Simulation summary

Cu10ScSr (P6/mmm, no. 191), under uniaxial strain of +3% in the [0001] direction by LDA => calculated band gap 0.0 eV
W3TiS4Te4 (Pm) by r2SCAN+D3(BJ) => volume 22 Å³/atom
WMoTe4 (Pmma) by LDA (remark: doubtful: it includes the strain energy of another functional's geometry) => formation energy -0.2 eV/atom
Zr2CaBaO6 (P4/mmm, no. 123) by r2SCAN+D3(BJ) => energy relative to the Imm2 structure 56.96 meV/atom